When the (111) surface plane of fluorite CdF₂ (space group #225) (thickness t = 12.7 Å) is calculated with PBE, the ionization energy is 8.3 eV. In experiments on CdF2 (Fm-3m), the ionisation energy is 11.7 eV (photoemission threshold, UPS).

We ran PBE+D3(BJ) on a 2D sheet of rhombohedral Zn₂NCl (space group #160) (layer count 1) (remark: doubtful) and found that its ionization energy is 4.1 eV.

When a 2D sheet of monoclinic Mo₃S₄SeTe (space group #8) (2 ML) is calculated with PBE+D3(BJ) (remark: doubtful), the ionization energy is 4.6 eV.

We ran PBEsol on the (110) surface of CuInTe2 (space group I-42d) (8.7 Å film) and found that its ionization energy is 4.7 eV.

We ran RPBE on the (010) surface of InAlPAs (space group Cc) (8.2 Å film) and found that its ionization energy is 5.2 eV.

When a 2D sheet of Sb₂Te₃ is calculated with LDA, the ionization energy is 5.1 eV.

We ran PBEsol on a sheet of CrSiTe3 and found that its ionization energy is 4.9 eV.

We ran PBE+D3(BJ) on a 2D sheet of tetragonal GeS₂ (space group #137) (3 ML) and found that its ionization energy is 5.6 eV.